Calculated properties

We ran r2SCAN+rVV10 on Hg3SiTe2F6 [C2/m, no. 12] and found that its energy above hull is 0.0 meV/atom, its cohesive energy is 3.46 eV/atom, its density is 7.28 g/cm³ and its formation energy with spin-orbit coupling is -2.010 eV/atom.
When NdMn6Ge6 [P6/mmm] is calculated with r²SCAN, the mean Bader charge (Nd) is 1.41 e, the mean Bader charge (Mn) is 0.28 e and the mean Bader charge (Ge) is -0.51 e.
When InRhCl6 [C2, no. 5] is calculated with r2SCAN+rVV10, the mean Bader basin volume (In) is 13.7 Å³, the mean Bader basin volume (Rh) is 13.1 Å³ and the mean Bader basin volume (Cl) is 27.6 Å³.
When Tl3MnNp2Te6 [C2/m] is calculated with r2SCAN+rVV10, the magnetisation is 0.35 T and the spin polarisation at Fermi level is 90 %.
We ran r2SCAN+SOC on Ca6VN5 [P63/mcm] and found that its valence spin splitting is 0.00 meV, its valence spin splitting coefficient α is 0.00 eV Å, its conduction spin splitting is 0.00 meV and its conduction spin splitting coefficient α is 0.00 eV Å.
When LaGa2Al [Amm2, no. 38] is calculated with r²SCAN, the formation energy is -0.60 eV/atom.
When Sr4N2HBr [R-3m, no. 166] is calculated with r²SCAN, the energy above hull is 4 meV/atom, the cohesive energy is 3.69 eV/atom and the density is 4.31 g/cm³.
We ran r2SCAN+U on Li5CrBr2Cl6 [Cmmm, no. 65] and found that its magnetic moment is 0.21 μB/atom.
We ran r2SCAN+rVV10 on K3Sm2TbSe6 [C2/m, no. 12] and found that its nearest neighbours (Tb–Se) is 2.89 Å, its nearest neighbours (Sm–Se) is 2.93 Å and its nearest neighbours (K–Se) is 3.27 Å.
We ran r²SCAN on Bi3InMo2O12 [C2/c, no. 15] and found that its gap slope with pressure is -96.4 meV/GPa, its calculated gap slope with log volume is 6.11 eV, its calculated least direct gap slope with log volume is 6.30 eV and its hydrostatic bulk modulus is 63.4 GPa.
We ran r2SCAN+rVV10 on C6H14N4S2 [P-1, no. 2] and found that its elastic constant (C11) is 18.6 GPa, its elastic constant (C12) is 9.4 GPa, its elastic constant (C13) is 9.3 GPa, its elastic constant (C22) is 20.0 GPa, its elastic constant (C23) is 9.9 GPa and its elastic constant (C33) is 24.8 GPa.
We ran r2SCAN+SOC on In2Sn3S7 [P21/m, no. 11] and found that its valence spin splitting is 0.00 meV, its valence spin splitting coefficient α is 0.00 eV Å, its conduction spin splitting is 0.00 meV and its conduction spin splitting coefficient α is 0.00 eV Å.
We ran r²SCAN on Ba2Pt4SnAs3 [P-4m2, no. 115] and found that its unscreened plasma energy of free electrons is 3.93 eV, its least unscreened plasma energy over polarisations is 2.48 eV, its lowest plasmon is 12.62 eV, its plasmonic quality −ε1/ε2 at 633 nm is 0.20, its sunlight absorbed by an opaque piece is 45 % and its daylight through a 10 nm film is 38 %.
We ran r²SCAN on Rb4Mg3F10 [I4/mmm] and found that its energy above hull is 0.0 meV/atom, its cohesive energy is 4.46 eV/atom and its density is 4.06 g/cm³.
We ran r2SCAN shifted to the HSE06 gap on ZrS2 [P21/m, no. 11] and found that its refractive index at long wavelengths is 2.99, its electronic permittivity is 8.96, its refractive index at 589 nm is 3.51, its birefringence at long wavelengths is 0.231, its birefringence at 589 nm is 0.527 and its onset of direct absorption at 1 per μm is 2.21 eV. Experiment gives ZrS2 (CdI2 type, P-3m1) an electronic permittivity of 9.23 (in the basal plane, 298 K, infrared reflectance). Experiment gives ZrS2 (P-3m1) a refractive index of 1.74 (along c).
When CaPdSb [P-6m2, no. 187] is calculated with r²SCAN, the formation energy is -0.97 eV/atom.